Computed values

r²SCAN gives As substituting for Si at the coincidence interface of C54 TiSi2(001) with bcc Ta(110) (most stable site, one solute atom per 1.18 nm², matched at 6:15 surface cells, rotated by 10.7°, Ta strained by 1.6% and 0.2%, with a the shortest axis and c the longest) (remark: an idealized interface, with no sites tried inside the Ta) a solute-to-nearest-Ta distance for the As solute of 2.62 Å, a solute-to-nearest-Ti distance for the As solute of 2.62 Å, a solute-to-nearest-Si distance for the As solute of 3.03 Å, a net atomic charge of the As solute (Bader) of -1.17 e and a V_Voronoi of the As solute of 17.0 Å³.